Calculated properties

α-cristobalite SiO2(101) with 4.9 single silanols per nm², band of the Hf-O stretch of O bonded to Hf and Sn (one mode per cell) at the reacting site after the step Sn-O-H* + HfCl4 → Sn-O-HfCl3* + HCl (earlier: SnCl4 binds at O-H and loses Cl as HCl, then H2O replaces the grafted group's Cl with OH, releasing HCl (three times)), 1.6 nm² cell / DFT (PBEsol) (remark: not checked against measurements; the product may have lower forms; less sure, as it couples to atoms that were held) / infrared band strength per cell for out-of-plane polarisation: 30 km/mol
HfSiO4 in I41/amd, F on O's site next to La on Hf's site, in its lowest form at each charge / DD-r2SCAN (remark: not checked against measurements) / (+/0) donor level above the valence band: 0.94 eV / pressure dependence of the (+1/0) level above E_V, d(E_T − E_V)/dP: -7 meV/GPa / shift per unit pressure of the (+1/0) trap depth measured from the conduction band edge, E_C − E_T: 31 meV/GPa
F-decorated V_N near the interface between Al2O3 and GaN(0001), N-face GaN(000-1)/Al2O3, interface no. 2, 6.2 Å on the GaN side / DFT (r2SCAN) (remark: one site in one model; a metastable level in HSE06; the same calculation in HSE06 missed its lab check) / +2/+1 trap level above the GaN valence band edge: 2.25 eV / +1/0 trap level above the GaN valence band edge: 1.83 eV
N in place of O with additional F near the interface of amorphous SiO2 atop amorphous InGaZnO4 in model 2, distance from interface 1 into the amorphous InGaZnO4: 1.5 Å / DFT (r2SCAN) (remark: one site in one model; the glass itself may hold the carrier; includes a wider rearrangement of the stack; the same calculation in HSE06 missed its lab check) / (0/-1) charge transition level above the VBM of amorphous InGaZnO4: 1.25 eV
gaseous GeCp(OH), name: (cyclopentadienyl)(hydroxo)germanium / G0W0@ωB97X-D3(BJ)//ωB97X-D3(BJ) (remark: not checked against measurements) / binding energy of occupied level 11, counted from the highest, with levels of like energy grouped: 22.5 eV / binding energy of occupied level 12, counted from the highest, with levels of like energy grouped: 26.9 eV / binding energy of occupied level 13, counted from the highest, with levels of like energy grouped: 30.0 eV
AlN(10-10), with one OH on each top Al and one H on each top N, band of the O-H stretch of hydrogen-bonded OH bonded to Al and Hf (one mode per cell) at the reacting site after the step O-H* + Hf(NMe2)4 → O-Hf(NMe2)3* + HNMe2, 0.9 nm² cell / rev-vdW-DF2 (remark: the product may have lower forms) / band position (harmonic approximation): 3387 cm⁻¹
bare β-Si3N4(10-10), surface Si atom (bonded to 3 N, and to S of the adsorbate; 0.3 Å above the adsorbate-free surface's top heavy atom) beside intact adsorbed EtSH, coverage 0.76 per nm² / r2SCAN on r2SCAN+rVV10 geometries / initial-state Bader charge of Si (no core hole): 3.00 e / Si Bader charge (core-hole state, incl. hole charge): 2.77 e
Ta_Ni defect at a site 1.7 Å under the (100) surface of ferromagnetically ordered Ni / rev-vdW-DF2 (remark: this method missed its lab check on pure metals) / Ta_Ni defect formation energy (μ_Ta from solid Ta, μ_Ni from ferromagnetic bulk Ni): -1.21 eV / energy change on moving the impurity to this site from an equivalent site 5.2 Å below the surface: -0.20 eV
C in Fd-3m, Ru on C's site, charge +1, spin 1/2, about D2d symmetry, nucleus: Ru with 12 C at 1.82 to 2.58 Å, part of the defect and with the most spin / hybrid DFT (HSE06) (remark: transition-metal guests' couplings missed their lab check; the orbital term is left out, and may be large) / A_iso(¹⁰¹Ru): 37.2 MHz / axial component b of the ¹⁰¹Ru hyperfine tensor (A∥ = A_iso + 2b): -33.9 MHz
reaction Al(CH3)3* → Al(CH3)2* + CH3* on Al/Ni-terminated NiAl(110) precovered with 3.0 (EtCp) per nm², slab area 1.64 × 10⁻¹⁴ cm² per cell / rev-vdW-DF2 (remark: this method missed its lab check on clean surfaces' barriers; it may split as it lands; the saddle has no imaginary mode on a rigid slab; the layer rearranges into a higher form than its reference, and a lower one may exist) / energy barrier for the surface reaction from the adsorbed initial state: 0.91 eV
hydroxylated α-Al2O3(0001) (15.3 bridging OH/nm²), Sb atom (in C4H12N2Sb; bonded to 2 N, and to O of the surface) of the adsorbed product of the step O-H* + Sb(NMe2)3 → O-Sb(NMe2)2* + HNMe2, 0.73 nm⁻² coverage / PBEsol ΔSCF on r2SCAN+rVV10 geometries (remark: not checked against measurements; the product may have lower forms; less sure, as electrons probably drifted into a level that the hole pulls down) / core-level Sb 3d5/2 binding-energy shift (relative to Sb bonded to 3 N in gaseous Sb(NMe2)3): -0.67 eV
gas-phase ligand exchange Ir(acac)(cod) + Al(CH3)2Cl → Ir(cod)Cl + Al(acac)(CH3)2, acac: acetylacetonate, cod: 1,5-cyclooctadiene / transition-state theory with Eckart tunneling on PBE0-D3(BJ)//ωB97X-D3(BJ) (remark: not checked against measurements; in ωB97M-V at 300 °C it's limited by collisions, so only an upper bound; one step's saddle wasn't found in DFT; overstated, as the saddle lies below the reactants; the pair may be trapped as a complex) / base-10 logarithm of the limiting high-pressure rate constant k_∞ in cm³ molecule⁻¹ s⁻¹ at 100 °C: -9.6 / base-10 logarithm of the limiting high-pressure rate constant k_∞ in cm³ molecule⁻¹ s⁻¹ at 200 °C: -9.6 / base-10 logarithm of the limiting high-pressure rate constant k_∞ in cm³ molecule⁻¹ s⁻¹ at 300 °C: -9.8 / base-10 logarithm of the limiting high-pressure rate constant k_∞ in cm³ molecule⁻¹ s⁻¹ at 400 °C: -10.5
ferroelectric o-phase (Pca21) Hf0.5Zr0.5O2 (001) layer between two grounded Mo (110) contacts, 8 cation monolayers, ordered alloy, bcc Mo epitaxially strained to the film, abrupt interfaces, single domain, cubic fluorite reference for P, modified top interface (outermost cations all Sc, 1/2 O vacancies per outermost cation), P directed from the top electrode into the film / RPBE on r2SCAN+rVV10 geometries (remark: the same calculation in HSE06 missed its lab check) / Schottky barrier for electrons Φ_Bn (P away from the contact): 2.33 eV / electron Schottky barrier height with polarization pointing toward the interface: 1.33 eV / depth of the valence-band maximum below the electrode Fermi level (P away from the interface): 1.80 eV / hole barrier Φ_h at the interface with positive bound polarization charge: 2.80 eV
Hf0.5Zr0.5O2:Ti (Pca2₁, Ti on 12.5% of cation sites), (111) film, -2% biaxial strain, Hf14Zr14Ti4O64 SQS cell, single domain, axis 1 = long axis, axis 3 ∥ P (fluorite reference) / DFT (LDA) (remark: not checked against measurements) / elastic stiffness constant C44: 89 GPa / elastic stiffness constant C55: 102 GPa / elastic stiffness constant C66: 142 GPa
a-InGaO (In:Ga = 1:5), O atom (bonded to 3 In and 1 Ga; 3.69 Å from the defect) at interstitial H (charge -1; as H on metal; nearest metals Ga at 1.6 Å, In at 2.0 Å, In at 3.3 Å, Ga at 3.4 Å and Ga at 3.5 Å) / HSE06 on r2SCAN geometries (remark: such values missed their lab check; a learned potential made the glass; usually not the lowest form at this charge) / ¹⁷O C_Q: 2.86 MHz
the reactant complex of the gas-phase abstraction RuF5 + GeH3 → RuF4 + GeH3F, quintet / ωB97X-D3(BJ) / ΔS with respect to the free reactants at 298 K and 1 bar: -137.9 J/(mol K) / length of the additional Ru-Ge bond between the two reactants: 3.07 angstrom / Mayer bond order (MBO) of the additional Ru–Ge bond linking the reactants: 0.24 / length of the additional Ru-H bond between the two reactants: 1.82 angstrom / Mayer bond order (MBO) of the additional Ru–H bond linking the reactants: 0.39 / q_Hirshfeld (first reactant fragment): -0.26 e
amorphous In2O3 (a-In2O3), In atom (bonded to 5 O; 3.28 Å from the defect) at two interstitial H from a split H2 (charge 0; as one H on metal and a hydroxyl; the metals nearest to either H are In at 1.7 Å, In at 2.7 Å, In at 2.8 Å, In at 2.9 Å and In at 3.2 Å) / DFT (r2SCAN) (remark: such values missed their lab check, which had only other elements; a learned potential made the glass; includes a lasting rearrangement of the glass) / ¹¹⁵In quadrupolar coupling constant C_Q: 145 MHz / η_Q: 0.17
Y/W co-substituted HfO2 (monoclinic, P21/c) with cation fractions of 12.5% and 6.25%, respectively, zero pressure, one Hf26Y4W2O64 SQS / HSE06 on r2SCAN+rVV10 geometries (remark: not checked against measurements) / shift of the highest occupied level from its position in the polar Pca2_1 phase, using anion alignment: 0.06 eV / ΔE_CBM vs polar Pca21 phase (anion alignment): 0.08 eV
bare MgO(100), one impact of a neutral 25 eV Ar atom, incident along the normal, aimed at a point 0.1 Å from the middle of the widest gap between the top atoms, on a line that passes 1.40 Å from O at the top and 1.45 Å from Mg at the top, slab at 0 K, depths below the host's highest atom, negative above it / r2SCAN molecular dynamics (remark: one trajectory, not a mean) / distance from the impinging particle to its closest neighbor after 1.2 fs of simulation time: 4.02 angstrom / distance from the impinging particle to its closest neighbor after 7.1 fs of simulation time: 3.42 angstrom / distance from the impinging particle to its closest neighbor after 13 fs of simulation time: 2.84 angstrom / distance from the impinging particle to its closest neighbor after 19 fs of simulation time: 2.32 angstrom / distance from the impinging particle to its closest neighbor after 25.5 fs of simulation time: 1.92 angstrom / distance from the impinging particle to its closest neighbor after 28.6 fs of simulation time: 1.82 angstrom
a-InZnO (In:Zn = 1:2), O atom (bonded to 2 In and 2 Zn; 3.39 Å from the defect) at an O vacancy (charge 0; the missing O was bonded to 2 In and 2 Zn; nearest metals Zn at 1.7 Å, In at 2.1 Å, In at 2.1 Å, Zn at 2.7 Å and Zn at 3.3 Å) / LAK on r2SCAN geometries (remark: such values missed their lab check; a learned potential made the glass; it may ionize in a larger cell) / ¹⁷O C_Q: 2.21 MHz
baddeleyite-type HfO2, complex of tin on the hafnium site and lanthanum on the hafnium site, lowest-energy structure taken separately for each charge / DFT (r2SCAN) (remark: not checked against measurements) / lowest eigenvalue of the elastic dipole tensor in charge state -1, with the Fermi level at the VBM (positive for lattice expansion): 13.5 eV / elastic dipole tensor, middle principal component, q = -1, E_F at VBM, positive if the defect expands the lattice: 18.6 eV / largest eigenvalue of the defect force-dipole tensor at charge -1, with the Fermi level at the valence band edge (positive when the defect expands the lattice): 31.3 eV
gas-phase ion-pair formation e⁻ + CoCp(C2Me2)(CO) → CoCp(CO)⁻ + MeC≡CMe⁺ + e⁻, C2Me2: 2-butyne / r2SCAN-D4//ωB97X-D3(BJ) (remark: not checked against measurements; the double hybrid and the other functionals disagree) / E_th (thermochemical, 0 K): 9.23 eV
gaseous SnF4(C2H4), name: (ethylene)tetrafluorotin / binary-encounter-Bethe (BEB) theory on Hartree-Fock orbitals with an ωB97M-V threshold (remark: this method missed its lab check) / maximum total electron-impact ionization cross section: 10.7 Å²
free-standing fluorite-type CeO2 (Fm-3m) nanosheet with (111) faces and 6 cation layers, bare 1×2 supercell of 102 Å² with 2 La substituting for Ce and 1 O vacancy, dopants in cation layer 2 from the surface / r2SCAN on r2SCAN+rVV10 geometries (remark: not checked against measurements) / solution energy (taking up hexagonal La2O3 and giving off fluorite CeO2): 0.031 eV per La / doping-induced change in the vacuum level difference (dopant-side surface minus opposite surface): -0.43 eV
WS2, recoiling S atom, 2H polytype, bonded to 3 W, 150-atom cell at 0 K, at r2SCAN+rVV10's lattice, kicked about 3° off [000-1], 128° from pointing at a bonded neighbour, on a line that passes 0.2 Å from the W atom 4.7 Å ahead, one trajectory after a recoil of 9.09 eV / r2SCAN molecular dynamics / E_kin of the PKA at 4.37 fs: 8.42 eV / E_kin of the PKA at 5.95 fs: 7.96 eV / E_kin of the PKA at 9.26 fs: 6.90 eV / E_kin of the PKA at 12.83 fs: 5.74 eV / E_kin of the PKA at 18.92 fs: 3.95 eV / E_kin of the PKA at 26.47 fs: 2.21 eV
zinc-blende ZnS in F-43m, interstitial aluminum / hybrid DFT (HSE06) (remark: this charge state isn't settled) / d_min(Al–S), q = -1: 2.25 angstrom
cubic CaF2 in Fm-3m, zirconium on the calcium site / DFT (r2SCAN) / net atomic charge of Zr from Bader analysis, defect charge state -2: 0.62 e
Al,V:HfO2, orthorhombic Pbcn, 3.12% Al + 3.12% V on cation sites, zero pressure, one Hf30AlVO64 SQS / DFT (LDA) (remark: not checked against measurements) / energy difference from the polar Pca2_1 phase, E − E(Pca2_1): 82.0 meV per formula unit
clean GaAs(110), etch step *GaCl2 + Cl2(g) → *GaCl2-Cl + Cl (on 1 As), where Cl is shared with Ga (Cl2 splitting its Cl-Cl bond; once the site has reacted with 2 Cl2), simulation box with 1.35 nm² in-plane area / RPBE//r2SCAN+rVV10 (remark: not checked against measurements) / E(product) − E(separated reactants): -2.39 eV
ZnEt2 adsorbed on 4H-SiC(000-1), with one H on each top C atom, molecular adsorption, coverage 1.02 nm⁻² / HSE06-D3//r2SCAN+rVV10 (remark: not checked against measurements) / E_ad (negative values indicate attraction to the surface): -0.64 eV
InP in F-43m, ordered alloy with S substituting for 1 of 8 P atoms, In8P7S (F-43m), uncharged cell, stretched in the [111] direction with all other strains free to relax / DFT (r2SCAN) / transverse strain perpendicular to the loading direction and to [1-10] at 1% tensile strain: -0.3 % / transverse strain perpendicular to the loading direction and to [1-10] at 2.5% tensile strain: -0.7 % / transverse strain perpendicular to the loading direction and to [1-10] at 5% tensile strain: -1.3 % / transverse strain perpendicular to the loading direction and to [1-10] at 7.5% tensile strain: -1.8 % / transverse strain perpendicular to the loading direction and to [1-10] at 10% tensile strain: -2.3 % / transverse strain perpendicular to the loading direction and to [1-10] at 12.5% tensile strain: -2.6 %
CdF2 surface with (111) orientation, reaction Cd(CO)* + CO(g) → Cd(CO)2* at a top Cd atom (originally bonded to 7 F), periodic surface cell, 1.50 nm² in area / ωB97M-V//r2SCAN+rVV10 (remark: not checked against measurements; a state may be metastable) / reaction energy of the ligand's uptake: 2.04 eV